DFT results

- GaAs (F-43m, cubic), copper on the gallium sublattice at the Ga-core Lomer dislocation, Burgers vector 1/2⟨110⟩, line along ⟨110⟩, glide plane (001), core structure: 5/7 ring, one defect per 16.0 Å of line: r2SCAN (remark: the crystal between the cell's cores is strongly sheared) distance between copper and its closest atom in the bulk, charge -2 2.35 Å, Löwdin partial charge of Cu in the bulk for the -2 charge state 0.74 e